DFT results

[GFN1-xTB (tight binding)] thallium gallium aluminum phosphide (TlGa3Al2P6) (P3m1): atomic volume = 23.5 Å^3/atom